Simulation summary

Compound & Symmetry & Case & Functional & Remark & Result \\
\hline
non-crystalline In-Zn oxide of metal composition In:Zn = 1:2 & - & O atom (bonded to 2 In and 1 Zn; to 2 In and 2 Zn without the defect; 3.26 Å from the defect) at an O vacancy holding one H (charge -1; as H on metal; the missing O was bonded to 3 In and 2 Zn; nearest metals In at 1.8 Å, Zn at 2.1 Å, In at 2.3 Å, In at 2.8 Å and Zn at 2.9 Å) & DFT-r2SCAN & such values missed their lab check; a learned potential made the glass; it may ionize in a larger cell; metals trap two of the electrons, and in HSE06 such forms are almost never as stable as charge +1 & quadrupole coupling C_Q of ¹⁷O 5.31 MHz; field-gradient asymmetry η 0.62 \\
flat-held layered hexagonal Zn$_{0.67}$Mg$_{0.33}$O containing S substituents on 2.08% of anion sites & - & no applied stress, one SQS realization with cell contents Zn$_{32}$Mg$_{16}$O$_{47}$S & HSE06 on r2SCAN+rVV10 geometries & not checked against measurements & highest filled level relative to the wurtzite phase's (aligned at the anions) 0.13 eV; lowest empty level relative to the wurtzite phase's (aligned at the anions) 0.10 eV \\
a free-standing (100) film of 6 cation layers cut from polar orthorhombic (Pca21) HfO2 & - & polar axis c, with 1 × (O replaced by 2 Cl) on each face per 25 Å² cell & r2SCAN on r2SCAN+rVV10 geometries & not checked against measurements; the bare film is only metastable & energy change from the bare film (per O replaced by 2 Cl, taking up HCl and giving off H2O, negative if favorable) -0.804 eV \\
In-Ga-Zn oxide (amorphous, 2:1:2 metal atomic ratio) & - & Zn atom (with a share of the trapped electrons; neighbours O at 2.10, 2.13, 2.15 and 2.27 Å; nearest metal Ga at 2.61 Å; 1.92 Å from the defect) at an O vacancy (charge 0; the missing O was bonded to 2 Ga and 1 Zn; nearest metals Ga at 1.3 Å, Zn at 1.9 Å, Ga at 2.7 Å, Zn at 2.8 Å and In at 3.4 Å) & DFT-r2SCAN & a learned potential made the glass; includes a lasting rearrangement of the glass & gain of s electrons in the atom's sphere (relative to the same atom without the defect) 0.05 \\
In-Ga-Zn oxide (amorphous, 1:4:1 metal atomic ratio) & - & O atom (bonded to 2 Ga and 1 Zn; 2.67 Å from the defect) at interstitial H (charge -1; as H on metal; nearest metals Ga at 1.6 Å, Ga at 2.1 Å, In at 3.1 Å, Ga at 3.3 Å and Ga at 3.4 Å) & LAK on r2SCAN geometries & such values missed their lab check; a learned potential made the glass; usually not the lowest form at this charge; includes a lasting rearrangement of the glass & quadrupole coupling C_Q of ¹⁷O 5.52 MHz \\
w-aluminum nitride & - & (Hf$_{\mathrm{Al}}$–V$_{\mathrm{Al}}$) defect complex, charge +1, spin 3/2, about Cs symmetry, nucleus: Al with 4 N at 1.87 to 1.88 Å, 1.88 Å from the atom with the most spin, mean of 2 alike & DFT-HSE06 & the ground state is unsure; the isotropic part lacks core polarization & principal ²⁷Al hyperfine value (smallest in size) -9.01 MHz; principal ²⁷Al hyperfine value (middle in size) -9.98 MHz; principal ²⁷Al hyperfine value (largest in size) -10.2 MHz \\
sapphire (alumina) & - & (La$_{\mathrm{Al}}$–Zr$_{\mathrm{Al}}$) defect complex, charge 0, spin 1/2, about C3 symmetry, nucleus: O with 4 Al at 1.85 to 1.99 Å, 3.47 Å from the atom with the most spin, mean of 3 alike & DD-PBE0 on HSE06 geometries & - & isotropic ¹⁷O hyperfine coupling a -1.37 MHz; axial ¹⁷O hyperfine coupling b (A∥ = a + 2b) -0.42 MHz; quadrupole coupling eQVzz/h of ¹⁷O 2.24 MHz; net spin on the atom (in its Voronoi cell) 0.006 electrons \\
uncovered (0001) face of ruthenium & - & band of the antisymmetric C-H stretch of CH3 bonded to C (6 modes per cell) at the reacting site after the step SiH3(NiPr2) → SiH3* + NiPr2*, A$_{cell}$ = 1.0 nm² & rev-vdW-DF2 & the product may have lower forms & mean length of the stretching bonds 1.101 Å \\
non-crystalline In-Ga oxide of metal composition In:Ga = 3:1 & - & O atom (neighbours In at 2.07 Å (which has 6 O), In at 2.09 Å (6 O), In at 2.19 Å (6 O)), pristine structure from quench run 8, 1 eV line broadening, absolute energy scale set by the measured peak of ZnO & LAK with a full core hole on r2SCAN geometries & not checked against measurements; a learned potential made the glass & peak cross-section of the O K-edge absorption (1st of 4 peaks) 0.80 Mb; peak cross-section of the O K-edge absorption (2nd of 4 peaks) 0.72 Mb; peak cross-section of the O K-edge absorption (3rd of 4 peaks) 0.40 Mb; peak cross-section of the O K-edge absorption (4th of 4 peaks) 0.41 Mb \\
non-crystalline In-Zn oxide of metal composition In:Zn = 2:1 & - & O atom (bonded to 3 In and 2 Zn; 2.76 Å from the defect) at an O vacancy holding one H (charge +1; as H on metal; the missing O was bonded to 3 In; nearest metals In at 2.0 Å, In at 2.3 Å, In at 2.4 Å, In at 3.1 Å and In at 3.2 Å) & LAK on r2SCAN geometries & such values missed their lab check; a learned potential made the glass; the structure isn't a minimum in HSE06; the sign means little, as η is near 1 & quadrupole coupling C_Q of ¹⁷O -1.48 MHz \\
diamond-cubic germanium & Fd$\bar{3}$m, No. 227 & (Al$_{\mathrm{Ge}}$–H$_{\mathrm{i}}$) defect complex, energetically preferred configuration in each charge state & DFT-HSE06 & it may have changed its form & change in formation energy at -2% biaxial strain in the (001) plane in the most favourable orientation (charge 0) 124 meV \\
hydroxylated (101) face of α-cristobalite SiO$_{2}$ with 4.9 OH nm⁻² present as single silanols & - & band of the C-C stretch of CH3 bonded to C (mixed with the rock of CH3 bonded to C; antisymmetric N-C stretch of CH2 bonded to C and N; the 3rd highest in wavenumber of 3 such; one mode per cell) at the reacting site after the step O-H* + SiMe3(NEt2) → O-SiMe2(NEt2)* + CH4, A$_{cell}$ = 1.6 nm² & r2SCAN+rVV10 & not checked against measurements; the product may have lower forms & infrared intensity (per cell, field normal to the surface) 12 km/mol \\
amorphous Al3O3N & - & reaction Al-O + HCl → Al-Cl + H-O of one molecule with one Al-O bond, at one 1.81 Å bond picked for a low transition state, with the attacked Al bonded to 4 O and 1 N, and the leaving O to 3 Al at angles of 102° and 130° to the bond & PBE0-D3(BJ) on r2SCAN+rVV10 geometries & the same calculation in r2SCAN+rVV10 missed its lab check on reaction energies; a learned potential made the glass; other bonds change too; the search is unsure in glasses with a metal; the molecule falls apart with no barrier; the attacked bond doesn't fully break & reaction energy (from the free gas and the empty glass, negative if favourable) 0.85 eV \\
second intermediate in the aqueous cleavage of the Si-O bond of Si(NH2)3-OSiH3 (a cluster model of silicon oxynitride) by HO2⁻ (keeping its O-O bond) & - & 3 further explicit waters, etchant at 1 mol/L, associative path; at this point: adduct & B3LYP-D4/C-PCM & - & Si-O distance (bond to the leaving group) 1.752 Å \\
In-Ga-Zn oxide (amorphous, 1:2:1 metal atomic ratio) & - & In atom (bonded to 5 O; 3.24 Å from the defect) at interstitial H (charge -1; as H on metal; nearest metals In at 1.7 Å, Ga at 2.5 Å, Ga at 3.1 Å, Ga at 3.1 Å and In at 3.2 Å) & DFT-r2SCAN & not checked against measurements; a learned potential made the glass; usually not the lowest form at this charge; without the cell's charged background, about 0.2 eV higher per unit of positive charge; with the core hole its sign may differ & initial-state In 1s binding-energy shift (relative to its element's mean in the defect-free film) 0.02 eV; initial-state In 1s binding-energy shift (relative to the same atom without the defect) 0.07 eV \\
substitutional CH$_{3}$ on the Te site in a freestanding 2H-MoTe$_{2}$ monolayer & - & - & dielectric-dependent range-separated hybrid r2SCAN & the same atoms are lower as another defect; such values missed their lab check & transition level above valence band (+1/0) 0.94 eV; transition level below conduction band (+1/0) 0.97 eV; transition level relative to the vacuum level (+1/0) -4.46 eV; transition level above valence band (0/-1) 1.51 eV; transition level below conduction band (0/-1) 0.39 eV; transition level relative to the vacuum level (0/-1) -3.89 eV \\